Computed values

Q: What does r²SCAN give for tetragonal Nb4WMn5 [No. 123]?
A: The R at λ = 450 nm is 61 %, the R at λ = 550 nm is 62 %, the R at λ = 633 nm is 65 % and the R at λ = 650 nm is 64 %.